SevenNet-l3i5 (machine-learned potential) predicts that Cr3Si in Fm-3m has a min. optical phonon freq. at Γ (imag. as negative) of 113.8 cm-1.

r2SCAN gives K₂TiF₆ in P3̄m1, No. 164 a min. optical phonon freq. at Γ (imag. as negative) of 60.06 cm-1.

r2SCAN gives ScInN₂ in Pmn2₁, No. 31 (+0.8% axial strain in the [001] direction) a min. optical phonon freq. at Γ (imag. as negative) of 98.59 cm-1, a direction-averaged optical dielectric constant of 6.359 and a static refractive index n(0) averaged over directions of 2.522.

LDA gives epsilon-InSe ((0001) in-plane biaxial strain of -0.8%) a min. optical phonon freq. at Γ (imag. as negative) of 17.48 cm-1.

PBEsol gives Al4AsSb3 in I-42m a min. optical phonon freq. at Γ (imag. as negative) of 66.49 cm-1.

MACE-MPA-0 (machine-learned potential) gives MgZnGeO₄ in I2₁2₁2₁, No. 24 a min. optical phonon freq. at Γ (imag. as negative) of 85.46 cm-1.

PET-OMAD-S (machine-learned potential) gives Ge7Si in P3m1 a min. optical phonon freq. at Γ (imag. as negative) of 50.14 cm-1.

PET-OMat-S (machine-learned potential) gives alpha-GeTe in R3m, No. 160 ((112̄0) in-plane biaxial strain of -0.8%) a min. optical phonon freq. at Γ (imag. as negative) of 92.54 cm-1.

PET-OMAD-S (machine-learned potential) gives PdCoSi₄ in P4/mmm, No. 123 ((001) in-plane biaxial strain of +0.75%) a min. optical phonon freq. at Γ (imag. as negative) of 144.4 cm-1.

PBEsol gives CuAlO₂ in R3̄m, No. 166 a min. optical phonon freq. at Γ (imag. as negative) of -124.1 cm-1.

GFN1-xTB (tight binding) gives SiGe₁₁ in P3m1, No. 156 a min. optical phonon freq. at Γ (imag. as negative) of 33.38 cm-1.

PET-OMat-S (machine-learned potential) predicts that NbVC in P3m1, No. 156 has a min. optical phonon freq. at Γ (imag. as negative) of 183.9 cm-1.